PBEsol gives the Na(Pb)^0 defect in Li4Na2HgPb in P4/mmm, tetragonal (supercell of 32 atoms) a mean density of states in a window of roughly ±0.4 eV centred on EF of 0.388 states/eV per atom. WC predicts that Ti3Nb3Al2C4 in P-3m1, trigonal has a mean density of states in a window of roughly ±0.4 eV centred on EF of 0.323 states/eV per atom. r2SCAN predicts that W3MoTe3Se5 in Pm, monoclinic has a mean density of states in a window of roughly ±0.4 eV centred on EF of 0.233 states/eV per atom. PBE predicts that a neutral S interstitial in HfSSe in P-6m2 (24-atom cell) has a mean density of states in a window of roughly ±0.4 eV centred on EF of 0.134 states/eV per atom.